DFT results

compound  case  method  remark  infrared intensity (per cell, field normal to the surface) [km/mol]
amorphous InGaZnO₄ surface model (OH coverage = 6.9 nm⁻²)  band of the antisymmetric C-H stretch of CH3 bonded to Al (2 modes per cell) at the reacting site after the step O-H* + O-AlMe2* → (O)2AlMe* + CH4 (earlier: AlMe3 monomer binds at O-H and loses Me as CH4), 1.2 nm² per periodic cell  rev-vdW-DF2  not checked against measurements; one small patch, and a learned potential made the glass; the product may have lower forms  3.7